Simulation summary

Formula, Space group, System, Theory, Result
LaNiGe2, Cmcm, "(001) surface, 8.4 Å film", SG4, workfunction 3.74 eV
ordered Hg0.4Zn0.6Se, "Cm, no. 8", "Hg_Se (q = 0) (site 2 of 3), simulation box of 30 atoms", HSE06, calculated largest eigenvalue gap in the neighborhood of the Fermi level 1.025 eV; calculated energy gap between occupied and unoccupied states 1.025 eV
potassium copper vanadium selenide K2CuVSe4, "Fddd, no. 70", "(100) slab, 4.2 Å slab", r2SCAN+rVV10, maximum local spin moment 2.458 μB
ordered MgHf0.75Zr0.25RhGa, "P-43m, no. 215", -, r2SCAN, formation enthalpy -0.58 eV atom⁻¹